Computed values

Within HSE06 ΔSCF on r2SCAN geometries, the complex formed by Nb substituting for Zr and Sc substituting for Zr (NbZr–ScZr) in monoclinic ZrO2 (charge 0, atom: Nb with 7 O at 1.88 to 2.31 Å, part of the defect) (remark: such values missed their lab check, which had only other elements) is found to have a core-level Nb 3d binding-energy shift (relative to Nb on Zr's site at charge +1) of -0.26 eV.